Computed values

* tetragonal Ba8Sb5I [I-4, no. 82]: r2SCAN+rVV10 hole mass (in the ab plane) 0.69 m_e, hole mass (along c) 0.75 m_e
* rhombohedral AuPtMg6 [R-3m, no. 166]: r2SCAN volume 17.9 Å³/atom
* Tb2Cr2C3 [C2/m]: r2SCAN elastic constant (C11) 252 GPa, elastic constant (C12) 95.7 GPa, elastic constant (C13) 103 GPa, elastic constant (C22) 248 GPa, elastic constant (C23) 107 GPa, elastic constant (C33) 283 GPa
* tetragonal SnNiTi10Sb4 [I422, no. 97]: r2SCAN nearest neighbours (Ni–Sn) 2.61 Å, nearest neighbours (Ti–Ti) 2.61 Å, nearest neighbours (Ti–Ni) 2.74 Å, nearest neighbours (Ti–Sb) 2.75 Å
* orthorhombic Ga2Fr2As2O7 [Imm2, no. 44]: r2SCAN quadrupole coupling size (As) 181 MHz, highest NQR line (As) 90.8 MHz
* Ca2LaGaN [P4/mmm]: r2SCAN states at the Fermi level 0.72 per eV per atom
* triclinic C13H12Cl2N2OZn [P-1, no. 2]: r2SCAN+rVV10 electrons per atom (filled shells, C 2p) 2.7, band centre from the valence band top (filled shells, C 2p) -4.78 eV, electrons per atom (filled shells, O 2p) 4.1, band centre from the valence band top (filled shells, O 2p) -4.70 eV, electrons per atom (filled shells, Cl 3p) 5.7, band centre from the valence band top (filled shells, Cl 3p) -1.36 eV
* hexagonal GaAuU [P6_3/mmc, no. 194]: r2SCAN states at the Fermi level 0.47 per eV per atom
* Ba2Pd3AuIn4 [P-4m2]: r2SCAN reflectance (450 nm) 47 %, reflectance (550 nm) 71 %, reflectance (633 nm) 71 %, reflectance (650 nm) 71 %
* Sc6Ir5In [Immm]: r2SCAN plasma frequency 2.29 eV, rms Fermi velocity 4.25 ×10⁵ m/s, resistivity times mean free path 44.1 ×10⁻¹⁶ Ω m², lowest plasma frequency 2.10 eV, highest plasma frequency 2.58 eV, resistivity times mean free path along best axis 42.0 ×10⁻¹⁶ Ω m²
* La3TaO7 [P-1]: HSE06 calculated least direct gap 5.18 eV, calculated band gap with spin-orbit coupling 5.13 eV, calculated least direct gap with spin-orbit coupling 5.14 eV; vs lab value: La3TaO7 (orthorhombic weberite, Cmcm): band gap = 4.6 eV
* trigonal IrYCaO6 [P-31c, no. 163]: r2SCAN bulk over shear modulus 2.06, longitudinal sound speed 5.27 km/s, transverse sound speed 2.86 km/s, mean sound speed 3.19 km/s, Debye temperature 397 K, minimum lattice thermal conductivity 1.1 W/(m K)